DFT results

compound, case, method, remark, ¹¹⁵In Fermi contact hyperfine coupling [MHz], smallest-magnitude principal value of the ¹¹⁵In hyperfine tensor [MHz], principal ¹¹⁵In hyperfine coupling constant of intermediate magnitude [MHz], principal value of A(¹¹⁵In) with the largest magnitude [MHz]
amorphous InGaZnO4 with a low mass density of 4.75 g cm⁻³, "In atom (neighbours O at 2.06, 2.12, 2.13, 2.18 and 2.20 Å; nearest metal Ga at 3.01 Å; 4.63 Å from the defect) at an O vacancy (charge +1; the missing O was bonded to 2 Ga and 1 Zn; nearest metals Ga at 1.7 Å, Ga at 1.9 Å, Zn at 2.3 Å, Ga at 3.6 Å and In at 3.8 Å)", r2SCAN meta-GGA, not checked against measurements; a learned potential made the glass; this method's Ga and In couplings were 30 to 70% too small in two measured radicals; the isotropic part lacks core polarization; this form is never the stable one in HSE06, 152, 147, 148, 162